Simulation summary

SevenNet-0 (machine-learned potential) run on Ni3Pt2 (I4/mmm, tetragonal) finished: bulk modulus K = 234 GPa
DFT (LDA) run on HgNi2Co (P4/mmm, tetragonal), on the lattice of CoNi2Zn finished: magnetization M = 0.59 μB per atom
DFT-PBEsol run on RbKCdO2 (I4mm), +3% biaxial strain in the (001) plane finished: theoretical lowest direct bandgap = 1.673 eV
PET-MAD-S 1.6 (machine-learned potential) run on VGaBa2O6 (Fm-3m, cubic) finished: atomic volume = 12.3 Å3/atom